Computed values

orthorhombic BaCd2O3 in Immm, #71 by LDA → volume 14.7 Å^3/atom
monoclinic BiTe2 in C2/m, #12 by PBEsol+D3 (remark: doubtful: it includes the strain energy of another functional's geometry) → heat of formation -0.06 eV per atom